At the transition-state theory on ωB97M-V//r2SCAN+rVV10 level, the reaction O-[C3H9Si]* + MoO2Cl2 → O-MoOCl2(O[C3H9Si])* at a full inhibitor layer of (dimethylamino)trimethylsilane (bound by SiMe3(NMe2) + H* → SiC3H9* + C2H7N; 2.8 per nm²) on amorphous SiO2 with 4.1 OH per nm² (1.45 nm² cell, gas at 10 Pa) (remark: not checked against measurements; an unconfirmed saddle; one patch of a glass that a learned potential made; the slab has a lower form; with estimated vibrations) shows a log10 of the forward rate constant from the adsorbed state (s⁻¹) at 400 °C of 1.1.
At the transition-state theory on optB88-vdW//r2SCAN+rVV10 level, the reaction N-[C2H6ClSi]* + MoCl5 → N-MoCl4* + [C2H6ClSi]Cl at a full inhibitor layer of dichlorodimethylsilane (bound by SiMe2Cl2 + H* → SiC2H6Cl* + HCl; 2.6 per nm²), less one molecule per cell, on a-Si$_3$N$_4$ surface bearing 4.3 NH$_2$ groups and 4.3 NH groups per nm² (in-plane cell area 1.16 nm², pressure of the gas 10 Pa) (remark: not checked against measurements; a structure isn't fully relaxed; from a constrained structure, not a true saddle; its edge-sharing tetrahedra may be unusually reactive; one patch of a glass that a learned potential made; the slab has a lower form; with estimated vibrations) shows a log10 of the forward rate constant from the adsorbed state (s⁻¹) at 400 °C of -19.9.